r²SCAN run on Ca₉La₂O₁₂ [P3̄m1], (022̄1) slab (remark: may be polar) finished: γ_surf = 1.0 J/m²
r²SCAN run on ZnBe₂S₃ [Cc], (010) slab finished: γ_surf = 0.6 J/m²